| Crystal | Symmetry | Theory | Lattice constant a [Å] | Lattice constant b [Å] | Lattice constant c [Å] | Density [g/cm³] | Mean distance to the nearest neighbour [Å] | Shortest distance from O to its first shell of neighbours [Å] |
|---|---|---|---|---|---|---|---|---|
| BaPbZr2O6 | Pmm2 | DFT (LDA) | 4.129 | 8.250 | 4.164 | 7.291 | 2.163 | 2.001 |